Calculations on hexagonal RbNaHg4 (P6/mmm) with DFT-r2SCAN yield an electronic DOS at the Fermi energy of 0.40 per eV per atom. Calculations on monoclinic V2WI12 (C2/m) with r²SCAN+U+rVV10 yield a first-neighbor distance r(V–I) of 2.71 Å and a first-neighbor distance r(W–I) of 2.74 Å. Calculations on tetragonal Co4Pt5 (I4/mmm) with DFT-r2SCAN yield a total magnetic moment per atom of 1.12 Bohr magnetons per atom. Calculations on monoclinic AgPd2F6 (C2/m) with DFT-r2SCAN yield an Ag atomic magnetic moment μ(Ag) of 0.47 Bohr magnetons and a Pd atomic magnetic moment μ(Pd) of 0.07 Bohr magnetons.